First-principles data

Q: What does RPBE give for CH3 adsorbed on bare Rh(111) (coverage 1.01 per nm², intact)?
A: The closest bonding distance of adsorbate C to surface Rh is 2.28 Å.

Task: estimate the rev-vdW-DF2 result for CCHCHCHC on Al/Rh-terminated RhAl(110).
Answer: shortest interfacial C–Rh bond, adsorbate C to surface Rh 2.02 Å, shortest interfacial C–Al bond, adsorbate C to surface Al 2.24 Å, r_max(C–C), adsorbate-internal bonds 1.41 Å and r_max(C–H), adsorbate-internal bonds 1.10 Å